Calculated properties

formula; symmetry; method; result
CuCoB2O5; P-1, No. 2; r²SCAN+U; "largest atomic moment 2.63 μB; lead of parallel spins over the best other order -5 meV per magnetic atom"
SrPtSe2; C2/m, No. 12; DFT-r2SCAN; volume 26.6 Å³/atom
Ba2Sr3O5; P-1; DFT-r2SCAN; "density 5.46 g/cm³; energy above competing phases 24 meV/atom; cohesive energy 5.23 eV/atom"
Ni3ZrO5; P2_1/c, No. 14; r²SCAN+U; formation energy -2.06 eV/atom